{"compound": "HfZrSn2N4Cl4", "system": "sheet", "method": "DFT (PBE)", "remark": "doubtful: it includes the strain energy of another functional's geometry", "E_mix (reference: ZrSnN2Cl2 and HfSnN2Cl2 sheets of the same type) [meV/atom]": 0.164}